| Compound | Space group | Case | Method | Remark | Result |
|---|---|---|---|---|---|
| Sn2HgZnS4 | Cm | - | MACE-MPA-0 (machine-learned potential) | without LO-TO splitting | highest-frequency Γ mode without LO–TO splitting 295 cm⁻¹ |
| Cu3 S3 Ta1 Te1 | R3m | - | PBEsol | - | C33 75.85 GPa; C44 35.03 GPa; Poisson's ratio (Hill) 0.240; polycrystalline longitudinal elastic wave velocity vl 3.760 km s⁻¹; vt (polycrystal) 2.199 km s⁻¹; Debye temperature from elastic constants 262.2 K |
| Pd₈Ga₆SnGe (palladium gallium tin germanide) | R3 | (0001) plane strained biaxially by +1%, remaining dimensions unchanged | PET-OMAD-S (machine-learned potential) | - | energy relative to the unstrained structure 2.661 meV per atom; half-trace of the in-plane stress tensor (compression negative) 2.761 GPa |
| P1 Sn1 Te2 Y4 | P2/m | - | SevenNet-0 (machine-learned potential) | - | shear modulus (VRH average) 26.37 GPa; VRH Young's modulus 69.41 GPa; Poisson's ratio (Hill) 0.316; polycrystalline longitudinal elastic wave velocity vl 4.175 km s⁻¹; vt (polycrystal) 2.165 km s⁻¹; Debye temperature from elastic constants 237.4 K |